At the r2SCAN level, LaY<sub>4</sub>Rh<sub>5</sub> [P4/mmm] shows an EFG tensor eigenvalue V<sub>zz</sub> for La of -10.0 ×10²¹ V/m², an EFG asymmetry parameter η at the La site of 0.00, an absolute value of the nuclear quadrupole coupling constant of lanthanum of 49.8 MHz and a La NQR frequency ν<sub>NQR</sub> (highest line) of 10.7 MHz.